Simulation summary

Task: estimate the MACE-MPA-0 (machine-learned potential) result for RbKHgO2 [Cmcm, #63].
Answer: formation energy -1.15 eV per atom

Q: What does LDA give for the (11-20) facet of ScCdInO4 [R3m, #160] (5.2 Å slab)?
A: The valence band maximum below the vacuum level is 5.73 eV.

Q: What does r2SCAN give for the (100) facet of titanium monosilicide [Cmmm, #65] (5.4 Å slab)?
A: The work function is 3.90 eV.

Q: What does HSE06@PBE give for a sheet of LiOH [P4/nmm] (1 layer)?
A: The electron affinity χ is 0.95 eV.

Q: What does BLYP give for the (100) surface of LiGaS2 [Pna21] (16.4 Å film)?
A: The valence band maximum below the vacuum level is 5.81 eV.

Q: What does PBEsol give for Mg(i) (q = 0) in MgAl2S2Se2 [I4_1md, #109] (28-atom supercell)?
A: The theoretical widest DOS gap near the Fermi level EF is 0.905 eV and the theoretical HOMO-LUMO gap is 0.000 eV.

Q: What does HSEsol give for Sb(As) in a sheet of arsenic (on 1 of 32 sublattice sites) (remark: doubtful: the cells may differ in a second way, such as a distortion that only some of them made, so their differences needn't come from the stated change)?
A: The theoretical widest DOS gap near the Fermi level EF is 0.541 eV and the theoretical HOMO-LUMO gap is 0.541 eV.

Q: What does PET-MAD-S 1.6 (machine-learned potential) give for Zr2Sn2GeC3 [Cmm2, #35]?
A: The G_VRH is 34.59 GPa, the polycrystalline Young's modulus (Hill) is 93.91 GPa and the maximum phonon frequency at Γ (simulation cell) is 608.2 cm-1.